Compound	Space group	Theory	Remark	ΔE_mix vs. Pm3̄m Hf₃ZrO and Pm3̄m Ti₃ZrO [meV per atom]
HfTi₂ZrO (hafnium titanium zirconium oxide)	P4/mmm, #123	RPA@r2SCAN	doubtful: the cell and its end members may not have kept one structure	2.019